Calculations on BaMgTe2 [P4/mmm] with GGA-PBEsol yield a bulk modulus of 36 GPa.
Calculations on Rb2KTlCl4 [P2/m] with PET-OMat-S (machine-learned potential) yield a bulk modulus of 15 GPa.
Calculations on the magnesium cadmium zinc selenide Mg2CdZnSe4 [I-42m, tetragonal] with GGA-PBEsol yield a bulk modulus of 52 GPa.
With SevenNet-0 (machine-learned potential), we obtain for ZrZn5Ga [P4/mmm] (remark: doubtful: it relaxed to a cell whose proportions differ from the given one's by over 8%) a bulk modulus of 79 GPa.
Calculations on Ti4Fe [I4/m] with MACE-MPA-0 (machine-learned potential) yield a bulk modulus of 132 GPa.
With PET-MAD-S 1.6 (machine-learned potential), we obtain for MgHgS2 [Cm] a bulk modulus of 49 GPa.
Calculations on Ta2Fe2MoNi [C2/m] with GGA-PBEsol yield a bulk modulus of 254 GPa.
Calculations on the lithium tantalum telluride Li3TaTe4 [P-43m, cubic] with PET-OMat-S (machine-learned potential) yield a bulk modulus of 8 GPa.
Calculations on strontium superoxide (SrO4) [C2/c, monoclinic] with HSE yield a bulk modulus of 63 GPa.
Calculations on the strontium barium silicide SrBaSi [P42/mmc, tetragonal] with PET-OMat-S (machine-learned potential) yield a bulk modulus of 24 GPa.
Calculations on TaCoNiCu intermetallic [Pmmm, orthorhombic] with GGA-PBEsol yield a bulk modulus of 230 GPa.
Calculations on LiAgGeO3 [P212121] with GGA-PBEsol yield a bulk modulus of 74 GPa.